Simulation summary

Task: estimate the DFT (LDA) result for ZrRu2Si2 (space group I4/mmm).
Answer: density of states within about 0.2 eV of the Fermi level 0.426 states/eV per atom